1. Y3Ir2Sn3 in Cmcm, #63: r²SCAN tin 5p occupation number per atom 2.9, mean energy of the filled tin 5p states measured from the Fermi level -2.91 eV
2. GaRh2Se4 in Fd-3m, #227: r²SCAN gallium 4s occupation number per atom 1.3, mean energy of the filled gallium 4s states measured from the Fermi level -6.29 eV, gallium 4p occupation number per atom 1.6, rhodium 4d occupation number per atom 8.0, mean energy of the filled rhodium 4d states measured from the Fermi level -2.97 eV, selenium 4p occupation number per atom 4.3